DFT results

In4Ga3Sb7 (I-4m2), Al_{Ga} (site 2 of 2), site fraction 1/6 / GGA-PBEsol / energy of substitution 0.01 eV
ZnHfN2 (I-42d), S substituting for N, 1 in 16 / r2SCAN+rVV10 / energy of substitution 1.34 eV
MgAgSe2O6 (C2/m), Bi_{Se}, site fraction 1/6 / r2SCAN+D3(BJ) / energy of substitution 0.95 eV
CaNi4O8 (R-3m), S_{O} (site 1 of 2), site fraction 1/16 / HSE (remark: doubtful: it includes the strain energy of another functional's geometry) / energy of substitution 1.03 eV
La2YAlO6 (R-3), Ca_{Y}, site fraction 1/4 / GGA-PBEsol / energy of substitution 3.65 eV
MgZrCo4 (F-43m), Sn_{Mg}, site fraction 1/4 / SevenNet-0 (machine-learned potential) / energy of substitution -0.13 eV
NaCl-type GaN, Pt_{Ga}, site fraction 1/27 / LDA (remark: doubtful: it includes the strain energy of another functional's geometry) / energy of substitution 2.40 eV
Li4OsH6 (R-3c), Co_{Os}, site fraction 1/4 / MS1 / energy of substitution 0.48 eV
Ta9Co2S6 (P-62m), Ni_{Co}, site fraction 1/4 / MACE-MPA-0 (machine-learned potential) / energy of substitution 0.04 eV
Co3Si2 (P-3m1), Sb substituting for Si, 1 in 12 / HSE / energy of substitution 2.37 eV
Sc2Rh5B2Ge (P4/mbm), Zr_{Sc}, site fraction 1/8 / optPBE-vdW (remark: doubtful: it includes the strain energy of another functional's geometry) / energy of substitution 0.42 eV
Pd2CuAl4 (P4/mmm), Ge_{Al}, site fraction 1/16 / r2SCAN+SOC / energy of substitution 1.06 eV